Calculated properties

* TiRuRhGa [F-43m], (100) slab, outermost layer a half-occupied layer of RuRh, subsurface TiGa: r2SCAN E_vac − EF 3.58 eV
* Ce2CoSi3 [P6/mmm], (10-10) slab, outermost layer a half-occupied layer of Ce, subsurface 2 Si: r2SCAN E_vac − EF 2.63 eV
* Sb2Te3 [P-3m1], (0001) surface, ending in Te over Sb: r2SCAN+rVV10 outward displacement of the outermost Te atoms relative to the slab centre -0.01 Å
* (pentafluorophenyl)silver(I) [Cmcm], H_i, in the growth that favours it most: r2SCAN+rVV10 with HSE06 band edges formation energy (EF = Eg/2) 1.81 eV
* Sr6YAl(BO3)6 [R-3], F on O's site, site 18f at 0.01 0.26 0.2: DD-RSH-CAM (remark: further charges may be stable) (+1/-1) thermodynamic transition level above the valence band edge 6.86 eV, (+1/-1) thermodynamic transition level below the conduction band edge 2.03 eV
* CdGeAsP [Cc], O on P's site: r2SCAN with HSE06 band edges zero-phonon line for hole capture in charge state 0 0.52 eV, reorganisation energy λ for hole capture by a centre of charge 0 0.40 eV, mean phonon energy ħω for hole capture at q = 0 16 meV, lower-bound estimate of the Huang–Rhys parameter S for hole trapping in charge state 0 24.6, classical activation energy for non-radiative capture of a hole by the defect with charge 0 0.01 eV
* chromium aluminium carbide MAX phase, dilute F_C: r2SCAN (remark: with a chemical potential of -0.06 eV for the replaced atom) solution enthalpy referenced to the pure solute element -0.77 eV
* KLi3GeO4 [P-1], (001) slab, outermost layer O, subsurface O and Li, from the bulk band edges: HSE06 E_vac − E_VBM 6.88 eV
* Pd0.492Ag0.508 [Fm-3m], random substitutional alloy: r2SCAN cell volume per atom 16.0 Å³/atom
* ordered Mg0.75Cd0.25S [P-43m], (110) slab, outermost layer Mg2S2, subsurface MgCdS2, from the bulk band edges: r2SCAN electron affinity χ 3.35 eV
* Ga2SiSe [I-42d], Mg on Ga's site: DD-RSH-CAM (0/-1) thermodynamic transition level above the valence band edge 0.61 eV, (0/-1) thermodynamic transition level below the conduction band edge 1.22 eV
* Sr3Al2As4 [C2/c], arsenic diffusion via vacancies, ion charge: -3, path: the easiest: r2SCAN+rVV10 on a learned potential's paths migration energy 0.89 eV
* HfSiO4 [I41/amd], Hf vacancy: HSE06 (remark: the host may rearrange around v_Hf(+2); shallow levels aren't counted) maximum stable charge 2 e
* β-trisilicon tetranitride, C_N-Si_N pair: HSE06 (remark: the host may rearrange around C_N–Si_N(+4); C_N–Si_N(+4) may not be converged) metastable (+4/+3) thermodynamic transition level above the valence band edge 0.08 eV, metastable (+4/+3) thermodynamic transition level below the conduction band edge 5.69 eV
* CuB2S4O16 [P-1], (110) slab, outermost layer O, subsurface O, SO (out of SO2), O (out of SO2), O, B, S and 2 O: r2SCAN outward displacement of the outermost O atoms relative to the slab centre -0.21 Å
* half-Heusler ScPdSb, H_i, in the growth that favours it most: r2SCAN with HSE06 band edges formation energy (EF = Eg/2) 1.73 eV
* ordered MgSn0.5Si0.5P2 [I-4], Al_Sn: r2SCAN with HSE06 band edges (remark: further charges may be stable) number of unpaired electrons in the 0 charge state 1, number of unpaired electrons in the -1 charge state 0.00
* ErMoO4Cl [C2/m], Cl on O's site, site 8j at 0.2 0.31 0.15: r2SCAN with HSE06 band edges (remark: 4f levels left out) (+1/0) thermodynamic transition level above the valence band edge 2.36 eV, (+1/0) thermodynamic transition level below the conduction band edge 1.40 eV
* Pb6Se5 [C2/m], (131) slab, outermost layer Pb, subsurface Pb4Se5: r2SCAN+rVV10 surface energy 0.29 J m⁻²
* ZnInGaO4 [R3m], self-trapped electron: r2SCAN (remark: no self-trapped carrier was found) polaron self-trapping energy 0.00 eV
* Cs3Tl2Cl9 [R-3c], (10-11) surface, ending in Cl (out of CsCl3) over CsCl2 (out of CsCl3) and Tl, from the bulk band edges: r2SCAN+rVV10 E_vac − E_VBM 7.67 eV
* Ta3SiN4 [Pm-3m], (310) slab, outermost layer a half-occupied layer of Ta2N2, subsurface TaSiN2: r2SCAN average tensile surface stress (τ11 + τ22)/2 5.0 N/m
* 2H-BaNiO3 [P63/mmc], Co on Ni's site: r2SCAN with HSE06 band edges number of unpaired electrons in the +1 charge state 2, number of unpaired electrons in the 0 charge state 1, number of unpaired electrons in the -1 charge state 0.00
* ordered ZnTe0.25Se0.75 [R3m], H_i: HSE06 (+1/-1) thermodynamic transition level above the valence band edge 0.90 eV, (+1/-1) thermodynamic transition level below the conduction band edge 0.62 eV